Calculated properties

With r2SCAN+rVV10, we obtain for HgZn6S7 (R3m) (remark: doubtful: it includes the strain energy of another functional's geometry) a formation energy from the elements of -0.9 eV atom⁻¹.

Calculations on rhombohedral Ga3IrNb2 (R-3m) with r2SCAN+SOC (remark: doubtful: it includes the strain energy of another functional's geometry) yield a formation energy from the elements of -0.5 eV atom⁻¹.

With DFT (PBEsol), we obtain for Cd2GePbP4 (I-4) a formation energy from the elements of 0.0 eV atom⁻¹.

With PET-OMAD-S (machine-learned potential), we obtain for orthorhombic Al2B5N4As3 (Imm2) (remark: doubtful: it includes the strain energy of another functional's geometry) a formation energy from the elements of -0.3 eV atom⁻¹.

Calculations on VCo2Pb (Fm-3m) with PET-OMat-S (machine-learned potential) yield a formation energy from the elements of 0.3 eV atom⁻¹.

Calculations on Au2SnS2Se (Cmc21) with HSE06 hybrid DFT (remark: doubtful: it includes the strain energy of another functional's geometry) yield a formation energy from the elements of -0.2 eV atom⁻¹.

Calculations on TaMo3Se6Te2 (Cm) with PET-MAD-S 1.6 (machine-learned potential) (remark: doubtful: it includes the strain energy of another functional's geometry) yield a formation energy from the elements of -0.7 eV atom⁻¹.

Calculations on tetragonal Au3SiTe4 (I-42m) with PET-OMat-S (machine-learned potential) yield a formation energy from the elements of -0.1 eV atom⁻¹.

With optPBE-vdW, we obtain for tetragonal Sn3Pt12Cr (P4/mmm) (remark: doubtful: it includes the strain energy of another functional's geometry) a formation energy from the elements of -0.3 eV atom⁻¹.

Calculations on rhombohedral CuSiNS (R3m) with r2SCAN meta-GGA yield a formation energy from the elements of 0.5 eV atom⁻¹.

With SCAN, we obtain for trigonal Mg2PbSe2Te (P3m1) a formation energy from the elements of -1.0 eV atom⁻¹.

With DFT-LDA, we obtain for monoclinic C16H10HgN4S4 (C2) (remark: doubtful: it includes the strain energy of another functional's geometry) a formation energy from the elements of 0.0 eV atom⁻¹.